Calculated properties

At the HSE level, the (10-10) face of hexagonal Ca₂Cu₃Zn in No. 194 (13.8 Å thick film) shows a DOS within ~0.2 eV of E_F of 0.450 states/eV per atom.
At the HISS level, the (11-20) surface of Ta3AsP2 in P-6m2 (9.9 Å film) shows a DOS within ~0.2 eV of E_F of 0.169 states/eV per atom.